Relaxed structures from a DFT study of interstitial H near the interface of amorphous ZrO2 on amorphous Al2O3

They can include metastable forms and reference structures, such as a clean host or a free molecule. Learned potentials proposed many of the starting structures, and made any amorphous part.

A periodic cell (Al52HO158Zr40, charge -1), relaxed in r2SCAN:
251
Lattice="11 0 0 0 11 0 0 0 23.5601" pbc="T T T"
Al 1.355 1.752 0.133
O 0.701 4.584 0.147
Zr 10.886 6.633 0.071
Al 3.169 7.272 0.137
Zr 4.686 2.252 0.431
H 0.131 0.566 0.462
O 7.03 7.22 0.487
Zr 1.113 9.761 0.463
O 2.449 0.329 0.63
O 9.747 2.998 0.648
O 3.629 5.559 0.612
Zr 8.235 1.722 0.804
O 10.07 8.372 1.005
Zr 7.987 8.902 1.065
Zr 4.482 10.026 1.077
O 1.607 7.74 1.287
O 4.346 7.857 1.45
O 8.607 10.893 1.454
O 7.369 4.997 1.626
O 6.315 9.829 1.807
O 1.141 2.213 1.889
Zr 5.322 5.867 1.874
O 4.463 1.106 2.042
O 5.007 3.714 1.958
O 10.117 5.921 2.115
Zr 0.035 3.956 2.226
O 0.693 9.969 2.537
O 7.069 1.659 2.602
O 3.315 9.933 2.75
Zr 2.169 0.712 2.884
Zr 10.646 8.202 3.027
O 8.513 8.959 3.124
O 1.601 4.571 3.164
Zr 2.944 7.994 3.269
Zr 8.305 5.403 3.374
O 3.952 6.224 3.399
O 6.664 6.769 3.373
Zr 7.473 10.807 3.489
Zr 5.284 2.446 3.571
O 9.541 3.695 3.64
O 1.2 7.197 3.97
O 9.15 0.795 4.191
O 3.415 1.657 4.199
O 6.972 3.947 4.214
O 9.411 7.024 4.412
O 6.063 9.586 4.473
O 1.073 0.854 4.579
O 4.48 3.972 4.681
Zr 2.752 5.051 4.675
Zr 7.487 7.98 4.88
Zr 8.403 2.553 5.016
O 10.884 9.048 5.015
O 6.547 1.456 5.141
O 3.436 8.419 5.184
Zr 10.465 10.913 5.531
O 8.443 9.777 5.621
O 1.891 3.444 5.691
O 7.536 6.013 5.708
Zr 5.874 4.771 5.993
Zr 10.948 7.193 6.002
Zr 2.436 1.467 6.075
O 1.623 5.963 6.177
Zr 4.811 9.459 6.159
O 4.228 0.423 6.313
O 10.073 2.042 6.3
O 10.207 5.235 6.312
O 4.175 5.922 6.472
O 7.718 3.504 6.709
O 6.54 8.333 6.681
O 1.387 10.904 6.841
O 4.869 3.254 7.179
Zr 0.741 4.166 7.206
Zr 5.818 1.436 7.425
Zr 8.508 5.307 7.55
O 1.11 8.111 7.457
Zr 7.861 9.718 7.578
O 9.971 10.499 7.57
O 7.837 0.844 7.654
Zr 2.888 6.932 7.705
O 9.343 7.398 7.661
O 1.564 2.37 7.947
O 6.437 5.316 7.993
O 3.784 8.765 7.991
O 5.874 10.386 7.955
Zr 9.598 1.653 8.267
O 10.012 3.785 8.444
Zr 0.774 9.888 8.461
O 1.549 5.471 8.557
O 3.979 1.034 8.885
Zr 5.095 4.226 9.019
O 6.189 2.434 9.226
O 4.107 6.074 9.428
O 0.033 0.764 9.541
O 8.437 9.353 9.519
Zr 4.328 10.082 9.549
O 8.605 5.627 9.583
Zr 2.245 1.789 9.806
O 3.224 3.659 9.796
Zr 9.486 7.489 9.905
O 2.21 10.444 9.851
O 8.955 2.195 10.131
O 0.09 8.725 10.059
O 5.81 8.521 10.162
O 2.315 7.43 10.294
Zr 2.128 5.348 10.506
O 0.834 3.712 10.646
Zr 9.618 4.086 10.621
O 5.836 10.982 10.702
Zr 5.621 1.92 11.127
O 5.597 4.071 11.067
O 10.676 6.08 11.086
Zr 4.496 7.296 11.079
Zr 7.296 9.638 11.194
Zr 10.182 0.871 11.476
O 3.707 1.606 11.478
O 3.704 9.142 11.468
O 8.473 7.87 11.6
Zr 1.58 8.97 11.584
O 1.288 1.442 11.782
O 8.208 0.373 11.936
O 8.243 4.465 12.133
O 3.273 5.921 12.2
O 6.19 6.589 12.199
O 10.182 2.753 12.283
Al 6.527 4.859 12.27
O 10.938 10.11 12.29
Al 0.891 3.183 12.377
Al 2.734 1.217 12.935
Al 10.792 6.29 12.866
O 6.441 2.098 12.964
O 1.15 7.464 13.026
Al 7.573 7.363 13.12
O 0.714 4.8 13.197
O 6.985 9.114 13.171
O 2.104 10.453 13.389
Al 8.089 1.336 13.526
O 2.223 2.896 13.558
O 9.121 6.311 13.672
O 9.807 0.742 13.847
Al 2.761 6.575 13.808
O 4.215 0.632 13.871
O 6.623 4.641 14.026
Al 8.407 4.549 14.116
O 3.551 8.176 14.135
Al 0.307 10.661 14.051
Al 5.602 1.509 14.447
Al 3.56 9.989 14.437
O 8.626 2.816 14.455
O 7.025 0.453 14.729
O 4.387 5.876 14.664
Al 6.85 9.684 14.847
Al 1.531 4.052 14.854
O 6.779 7.313 14.892
O 0.842 1.167 15.078
Al 10.205 2.101 15.084
O 1.96 5.793 15.246
Al 4.912 7.541 15.19
Al 5.409 4.628 15.29
O 10.816 3.808 15.446
O 5.178 9.476 15.43
O 10.795 9.604 15.364
O 5.196 2.852 15.524
O 8.218 9.151 15.831
O 8.405 5.184 15.949
O 2.98 10.69 15.966
Al 8.183 7.281 16.088
Al 2.164 1.269 16.245
O 2.364 3.132 16.186
O 9.966 7.047 16.352
O 9.604 1.189 16.487
Al 9.306 10.391 16.537
Al 10.202 5.142 16.583
Al 0.042 8.423 16.654
O 4.324 7.389 16.858
O 5.842 4.858 17.048
Al 2.214 6.191 16.993
O 5.194 0.745 17.244
Al 4.309 10.262 17.178
Al 5.449 2.407 17.288
O 1.601 7.866 17.322
O 7.204 2.776 17.493
Al 7.628 4.559 17.47
O 0.682 5.416 17.497
Al 8.477 1.607 17.746
O 7.313 7.136 17.657
O 10.361 9.681 17.786
O 7.992 10.925 17.807
O 2.439 1.485 17.955
Al 2.516 3.328 17.979
O 9.528 4.241 18.045
Al 5.595 7.639 18.021
O 3.17 5.143 18.06
O 5.548 9.374 18.23
O 2.941 10.033 18.418
O 4.378 3.131 18.568
Al 4.884 4.951 18.627
Al 2.083 8.611 18.867
Al 6.956 10.148 18.965
O 1.126 3.482 19.134
Al 0.095 4.967 19.168
O 7.551 5.008 19.208
O 9.093 2.006 19.318
O 5.29 6.565 19.36
O 9.698 6.613 19.366
Al 7.949 6.826 19.414
Al 10.678 10.316 19.424
Al 2.641 0.479 19.48
O 7.661 8.705 19.718
O 0.812 0.59 19.795
Al 8.777 3.77 19.769
O 0.585 8.854 19.797
O 1.11 6.171 20.075
O 3.004 7.926 20.169
O 6.682 0.39 20.291
Al 0.945 2.285 20.444
Al 10.855 7.371 20.399
O 9.311 10.682 20.433
O 2.705 2.002 20.484
O 5.276 4.414 20.453
Al 8.262 1.226 20.724
Al 3.901 3.231 20.657
O 10.23 4.144 20.741
O 3.72 10.643 20.768
O 7.785 2.982 21.047
Al 2.613 6.35 21.015
Al 5.616 6.051 21.205
O 7.233 6.82 21.181
Al 5.258 0.245 21.449
O 2.922 4.582 21.398
Al 7.19 8.563 21.424
Al 3.912 8.881 21.397
O 5.013 2.221 21.639
O 5.629 9.316 21.628
Al 6.349 3.426 21.854
O 4.259 6.976 21.95
O 10.338 7.481 22.016
O 0.485 2.401 22.184
Al 9.532 10.422 22.167
O 0.169 9.975 22.377
O 8.704 0.968 22.462
Al 10.325 3.809 22.61
O 6.23 5.014 22.648
O 1.845 6.525 22.643
O 8.24 9.307 22.607
O 9.281 5.278 23.034
O 3.123 9.033 23.07
O 5.167 0.327 23.23
Al 2.457 4.652 23.165
O 6.657 2.636 23.491
O 2.827 2.909 23.481
Al 7.648 5.639 23.527

A periodic cell (Al52HO158Zr40, charge -1), relaxed in r2SCAN:
251
Lattice="11 0 0 0 11 0 0 0 23.5601" pbc="T T T"
O 0.712 4.531 0.113
Zr 0.041 6.581 0.117
Al 3.251 7.152 0.064
Zr 4.636 2.267 0.419
O 9.62 3.091 0.51
O 3.711 5.415 0.515
O 7.194 7.286 0.465
Zr 1.062 9.513 0.519
O 2.391 0.15 0.624
Zr 8.138 1.809 0.823
Zr 4.495 9.988 1.009
O 10.218 8.396 1.118
Zr 8.108 8.925 1.071
O 1.693 7.475 1.185
O 4.366 7.78 1.41
O 8.603 10.967 1.442
O 0.93 2.037 1.619
O 7.41 4.989 1.597
H 0.29 10.849 1.626
O 6.353 9.802 1.712
Zr 5.267 5.791 1.919
O 4.474 1.106 1.987
O 4.98 3.691 1.998
Zr 0.009 3.798 2.137
O 10.207 5.9 2.111
O 7.027 1.681 2.651
Zr 2.003 0.49 2.756
O 1.22 9.334 2.756
O 3.539 9.954 2.762
O 1.605 4.313 3.064
Zr 10.693 7.883 3.125
O 8.491 8.927 3.141
Zr 2.919 8.038 3.216
Zr 8.248 5.318 3.399
O 3.881 6.161 3.363
O 6.618 6.692 3.393
Zr 7.376 10.774 3.383
Zr 5.137 2.403 3.594
O 9.465 3.572 3.554
O 1.282 6.89 3.938
O 3.223 1.591 4.07
O 6.915 3.936 4.239
O 8.99 0.648 4.292
O 0.889 0.701 4.446
O 9.358 6.899 4.436
O 6.071 9.6 4.485
Zr 2.58 5.075 4.587
O 4.354 3.941 4.687
Zr 7.436 7.938 4.891
Zr 8.319 2.477 5.011
O 10.905 8.876 5.026
O 3.393 8.426 5.143
O 6.399 1.49 5.188
O 1.76 3.421 5.634
Zr 10.378 10.757 5.56
O 8.519 9.531 5.747
O 7.474 5.984 5.758
Zr 2.279 1.426 5.917
Zr 5.764 4.775 5.987
Zr 4.729 9.469 6.138
O 1.561 5.928 6.24
Zr 10.84 7.129 6.16
O 4.096 0.444 6.287
O 10.018 1.948 6.287
O 10.153 5.144 6.321
O 4.133 5.954 6.474
O 7.693 3.431 6.726
O 6.44 8.321 6.673
O 1.271 10.862 6.776
O 4.816 3.28 7.197
Zr 0.721 4.121 7.232
Zr 5.73 1.441 7.393
O 1.067 8.094 7.516
O 7.761 0.794 7.619
Zr 8.449 5.211 7.563
Zr 7.766 9.685 7.609
O 9.911 10.461 7.632
Zr 2.846 6.913 7.726
O 9.363 7.284 7.713
O 1.582 2.331 7.913
O 5.782 10.388 7.924
O 6.395 5.295 8
O 3.72 8.772 7.978
Zr 9.523 1.61 8.247
O 9.989 3.721 8.453
Zr 0.75 9.892 8.474
O 1.507 5.453 8.594
O 3.977 1.029 8.903
Zr 5.067 4.222 9.038
O 6.166 2.432 9.209
O 4.077 6.073 9.439
O 0.013 0.775 9.532
O 8.385 9.277 9.51
Zr 4.307 10.073 9.54
O 8.577 5.572 9.604
Zr 2.24 1.791 9.785
O 3.19 3.663 9.82
Zr 9.476 7.441 9.927
O 2.191 10.443 9.854
O 8.907 2.161 10.142
O 0.049 8.738 10.075
O 5.787 8.511 10.153
O 2.284 7.427 10.306
Zr 2.09 5.348 10.531
Zr 9.595 4.041 10.624
O 0.797 3.706 10.652
O 5.846 10.968 10.686
Zr 5.63 1.906 11.104
O 5.596 4.063 11.076
O 10.672 6.074 11.098
Zr 4.483 7.287 11.083
Zr 7.284 9.619 11.202
Zr 10.188 0.848 11.466
O 3.715 1.605 11.464
O 3.69 9.135 11.471
O 8.466 7.856 11.619
Zr 1.57 8.97 11.584
O 1.29 1.439 11.776
O 8.225 0.333 11.954
O 8.251 4.467 12.161
O 3.265 5.932 12.217
O 6.182 6.58 12.21
O 10.168 2.722 12.289
Al 6.53 4.848 12.281
O 10.946 10.111 12.316
Al 0.878 3.168 12.376
Al 2.747 1.228 12.919
O 6.478 2.117 12.94
Al 10.788 6.292 12.875
O 1.147 7.468 13.036
Al 7.562 7.358 13.133
O 0.702 4.793 13.197
O 6.961 9.108 13.179
O 2.12 10.474 13.401
Al 8.117 1.35 13.523
O 2.23 2.907 13.545
O 9.125 6.324 13.692
O 4.25 0.653 13.841
Al 2.765 6.605 13.813
O 9.815 0.744 13.879
O 6.627 4.645 14.043
Al 8.414 4.562 14.133
O 3.567 8.201 14.148
Al 0.326 10.683 14.065
Al 5.627 1.546 14.414
Al 3.585 10.02 14.43
O 8.644 2.832 14.471
O 7.034 0.481 14.727
O 4.394 5.889 14.676
Al 1.54 4.081 14.837
Al 6.865 9.714 14.845
O 6.788 7.321 14.911
O 0.863 1.2 15.078
Al 10.224 2.124 15.093
O 1.96 5.825 15.245
Al 4.926 7.555 15.193
Al 5.416 4.642 15.306
O 5.197 9.504 15.443
O 10.827 9.638 15.394
O 5.22 2.852 15.545
O 10.836 3.834 15.467
O 8.239 9.184 15.82
O 8.429 5.215 15.958
O 3.043 10.765 15.953
Al 8.209 7.314 16.086
Al 2.195 1.321 16.227
O 2.392 3.182 16.168
O 9.986 7.08 16.375
O 9.648 1.224 16.51
Al 9.332 10.423 16.538
Al 10.238 5.182 16.592
Al 0.063 8.452 16.68
O 4.338 7.396 16.86
Al 2.251 6.237 16.988
O 5.864 4.897 17.058
Al 4.356 10.298 17.165
Al 5.494 2.427 17.31
O 1.631 7.909 17.329
O 5.265 0.76 17.358
O 7.241 2.839 17.516
Al 7.652 4.638 17.492
O 0.713 5.481 17.515
O 7.362 7.183 17.671
Al 8.507 1.654 17.751
O 10.354 9.691 17.808
O 8.024 10.973 17.801
O 2.484 1.535 17.932
Al 2.53 3.377 17.961
Al 5.625 7.651 18.01
O 9.566 4.345 18.076
O 3.197 5.176 18.058
O 5.572 9.379 18.211
O 2.986 10.064 18.384
O 4.404 3.166 18.579
Al 4.91 4.988 18.631
Al 2.143 8.648 18.867
Al 6.946 10.212 18.928
O 1.149 3.534 19.122
Al 0.136 5.046 19.198
O 7.607 5.107 19.227
O 9.12 2.066 19.319
Al 2.688 0.496 19.444
O 5.318 6.593 19.354
Al 8.015 6.941 19.441
Al 10.702 10.37 19.412
O 9.755 6.796 19.574
O 0.858 0.628 19.726
O 7.71 8.824 19.718
Al 8.805 3.841 19.769
O 0.681 8.969 19.825
O 1.151 6.243 20.095
O 3.07 7.929 20.147
O 6.712 0.428 20.268
Al 0.99 2.301 20.384
O 5.345 4.44 20.438
O 2.744 1.996 20.461
Al 10.995 7.515 20.547
O 9.434 10.791 20.527
Al 3.976 3.21 20.566
Al 8.266 1.288 20.722
O 10.247 4.258 20.72
O 3.763 10.636 20.742
Al 2.706 6.316 20.964
O 7.833 3.051 21.057
Al 5.715 6.086 21.177
O 7.282 6.937 21.162
O 2.978 4.529 21.301
Al 5.283 0.287 21.434
Al 7.276 8.673 21.436
Al 3.97 8.879 21.39
O 5.076 2.225 21.565
O 5.684 9.359 21.682
Al 6.37 3.472 21.84
O 4.324 6.957 21.922
O 0.436 2.426 22.084
O 10.906 7.979 22.24
Al 9.579 10.634 22.273
O 8.52 1.023 22.488
Al 10.328 3.861 22.541
O 6.359 5.077 22.595
O 1.933 6.36 22.584
O 8.432 9.326 22.599
O 9.386 5.466 22.95
O 0.189 10.92 22.868
O 3.127 8.946 23.035
Al 2.469 4.551 23.072
O 5.123 0.37 23.205
O 2.766 2.773 23.372
Al 1.299 1.519 23.467
O 6.585 2.711 23.499
Al 7.729 5.693 23.531

A periodic cell (Al52HO158Zr40, net moment 1 μB), relaxed in r2SCAN:
251
Lattice="11 0 0 0 11 0 0 0 23.5601" pbc="T T T"
O 0.7 4.493 0.129
Al 3.281 7.117 0.07
Zr 0.019 6.538 0.163
Zr 4.628 2.243 0.421
Zr 1.106 9.447 0.369
O 9.588 3.112 0.473
O 3.724 5.392 0.539
O 7.06 7.217 0.521
O 2.313 0.127 0.557
Zr 8.133 1.774 0.821
Zr 4.47 9.967 1.026
O 10.082 8.262 1.054
Zr 8.024 8.878 1.067
O 1.66 7.537 1.265
O 4.37 7.756 1.405
O 8.573 10.899 1.399
O 0.879 1.931 1.638
O 7.435 4.959 1.603
O 6.296 9.79 1.762
Zr 5.348 5.778 1.87
O 4.326 1.061 1.988
O 4.995 3.659 1.998
O 10.207 5.835 2.109
Zr 10.953 3.764 2.15
H 9.79 1.503 2.423
O 0.759 9.79 2.384
O 6.941 1.593 2.578
O 3.333 9.854 2.701
Zr 2.092 0.578 2.756
O 1.578 4.29 3.053
Zr 10.643 8.027 3.058
O 8.486 8.925 3.121
Zr 2.967 7.911 3.236
Zr 8.272 5.328 3.418
O 3.923 6.123 3.361
O 6.631 6.692 3.379
Zr 7.391 10.764 3.44
Zr 5.173 2.384 3.592
O 9.486 3.617 3.633
O 1.254 7.021 3.898
O 3.294 1.582 4.117
O 9.052 0.701 4.217
O 6.92 3.903 4.226
O 9.386 6.944 4.398
O 0.973 0.731 4.456
O 6.05 9.561 4.469
Zr 2.615 4.989 4.578
O 4.376 3.912 4.692
Zr 7.452 7.936 4.882
Zr 8.34 2.488 5.046
O 10.92 8.945 4.959
O 6.471 1.425 5.144
O 3.424 8.389 5.143
Zr 10.414 10.809 5.533
O 1.789 3.393 5.636
O 7.514 5.961 5.701
O 8.488 9.627 5.666
Zr 2.331 1.407 5.97
Zr 5.793 4.762 5.983
Zr 10.883 7.142 6.082
O 1.585 5.917 6.168
Zr 4.759 9.442 6.153
O 4.145 0.413 6.293
O 10.04 1.951 6.283
O 10.179 5.168 6.303
O 4.153 5.927 6.455
O 7.708 3.441 6.73
O 6.491 8.302 6.667
O 1.301 10.852 6.774
O 4.855 3.259 7.187
Zr 0.731 4.122 7.217
Zr 5.756 1.418 7.429
Zr 8.48 5.238 7.547
O 1.089 8.088 7.461
O 7.789 0.8 7.63
Zr 7.812 9.685 7.587
O 9.934 10.452 7.591
Zr 2.867 6.904 7.689
O 9.366 7.32 7.656
O 1.582 2.324 7.913
O 5.823 10.36 7.93
O 6.416 5.303 7.973
O 3.748 8.751 7.973
Zr 9.554 1.611 8.258
O 10.006 3.732 8.436
Zr 0.76 9.874 8.466
O 1.533 5.453 8.553
O 3.996 1.015 8.887
Zr 5.094 4.222 9.032
O 6.184 2.425 9.218
O 4.094 6.068 9.428
O 0.017 0.749 9.527
O 8.404 9.29 9.502
Zr 4.322 10.059 9.544
O 8.595 5.587 9.579
Zr 2.256 1.784 9.787
O 3.215 3.654 9.784
O 2.205 10.437 9.834
Zr 9.48 7.449 9.916
O 8.932 2.169 10.133
O 0.068 8.722 10.057
O 5.799 8.506 10.158
O 2.295 7.42 10.296
Zr 2.119 5.345 10.504
O 0.824 3.71 10.644
Zr 9.608 4.053 10.625
O 5.847 10.965 10.688
Zr 5.641 1.903 11.116
O 5.606 4.061 11.071
O 10.67 6.071 11.093
Zr 4.495 7.279 11.083
Zr 7.296 9.622 11.198
Zr 10.195 0.849 11.47
O 3.721 1.608 11.458
O 3.695 9.129 11.465
O 8.472 7.853 11.606
Zr 1.577 8.959 11.584
O 1.301 1.437 11.765
O 8.226 0.344 11.946
O 8.257 4.466 12.15
O 3.266 5.918 12.205
O 6.189 6.575 12.211
O 10.184 2.729 12.277
Al 6.535 4.842 12.285
O 10.953 10.105 12.306
Al 0.893 3.172 12.372
Al 2.753 1.223 12.917
O 6.482 2.118 12.948
Al 10.792 6.286 12.872
O 1.153 7.462 13.028
Al 7.572 7.355 13.129
O 0.704 4.788 13.206
O 6.979 9.106 13.175
O 2.123 10.468 13.402
Al 8.122 1.345 13.527
O 2.234 2.9 13.547
O 9.127 6.321 13.691
O 4.258 0.641 13.829
Al 2.769 6.589 13.81
O 9.825 0.744 13.866
O 6.633 4.634 14.048
Al 8.42 4.56 14.141
O 3.571 8.188 14.14
Al 0.329 10.675 14.066
Al 5.631 1.534 14.415
Al 3.591 10.011 14.429
O 8.654 2.828 14.466
O 7.039 0.469 14.727
O 4.397 5.871 14.665
Al 1.541 4.077 14.843
Al 6.866 9.699 14.845
O 6.79 7.318 14.91
O 0.863 1.193 15.081
Al 10.23 2.12 15.095
Al 4.925 7.538 15.188
Al 5.415 4.623 15.308
O 1.964 5.82 15.25
O 5.195 9.493 15.443
O 10.824 9.635 15.399
O 10.841 3.829 15.484
O 5.226 2.829 15.56
O 8.236 9.175 15.832
O 8.434 5.207 15.966
O 3.057 10.773 15.952
Al 8.209 7.306 16.09
Al 2.193 1.319 16.229
O 2.396 3.177 16.172
O 9.985 7.074 16.387
O 9.643 1.216 16.506
Al 9.33 10.415 16.544
Al 10.245 5.18 16.606
Al 0.062 8.448 16.686
O 4.325 7.363 16.853
Al 2.264 6.238 16.992
O 5.855 4.886 17.063
Al 4.351 10.293 17.169
Al 5.499 2.411 17.327
O 1.631 7.908 17.335
O 5.281 0.739 17.414
O 7.245 2.841 17.534
Al 7.644 4.648 17.501
O 0.717 5.491 17.537
O 7.358 7.154 17.674
Al 8.509 1.648 17.751
O 10.35 9.685 17.818
O 8.024 10.968 17.81
O 2.47 1.528 17.938
Al 2.526 3.371 17.965
Al 5.616 7.622 18.003
O 9.573 4.356 18.1
O 3.189 5.166 18.075
O 5.55 9.348 18.199
O 2.982 10.056 18.391
O 4.397 3.152 18.588
Al 4.9 4.972 18.637
Al 2.136 8.642 18.872
Al 6.907 10.216 18.903
O 1.148 3.53 19.132
Al 0.136 5.038 19.213
O 7.603 5.102 19.244
O 9.123 2.044 19.326
Al 2.674 0.487 19.445
O 5.308 6.578 19.361
Al 10.683 10.358 19.426
Al 8.005 6.938 19.454
O 0.845 0.613 19.741
O 9.737 6.833 19.652
O 7.668 8.823 19.703
Al 8.797 3.824 19.77
O 0.681 8.969 19.839
O 1.121 6.223 20.161
O 3.049 7.901 20.156
O 6.687 0.408 20.271
Al 0.978 2.288 20.38
O 2.732 1.982 20.47
O 5.33 4.422 20.45
Al 3.961 3.197 20.577
Al 0.005 7.535 20.601
O 9.436 10.767 20.576
Al 8.249 1.264 20.718
O 10.236 4.237 20.728
O 3.736 10.617 20.758
Al 2.687 6.293 20.998
O 7.819 3.029 21.052
Al 5.704 6.066 21.18
O 7.258 6.933 21.177
O 2.965 4.51 21.337
Al 5.262 0.272 21.443
Al 7.234 8.669 21.408
Al 3.952 8.861 21.378
O 5.052 2.208 21.591
O 5.65 9.346 21.7
Al 6.362 3.448 21.847
O 4.31 6.937 21.937
O 0.422 2.395 22.082
O 0.05 8.058 22.305
Al 9.498 10.604 22.33
O 8.437 0.991 22.49
Al 10.325 3.849 22.528
O 6.355 5.055 22.602
O 1.933 6.337 22.65
O 8.381 9.263 22.604
O 9.389 5.507 22.932
O 3.093 8.908 23.032
Al 2.466 4.53 23.107
O 0.037 10.945 23.075
O 5.098 0.342 23.224
O 2.747 2.757 23.417
Al 1.264 1.514 23.465
O 6.571 2.695 23.507
Al 7.725 5.68 23.528
